Computed values

Crystal; Symmetry; Method; Result
SrCaY2Co2Ru2Si4; P2221; DFT-r2SCAN; energy of formation -0.66 eV per atom
AsHf4N4Te (2 0 -1); P2/m; DFT-r2SCAN; work function 4.93 eV
Ca2KO10Ta3; P-1; DFT-r2SCAN; "shear modulus 52 GPa; Young's modulus 130 GPa"
Ag5Li7O20Sc4Sn4; C2/m; DFT-HSE06; calculated least direct gap 3.34 eV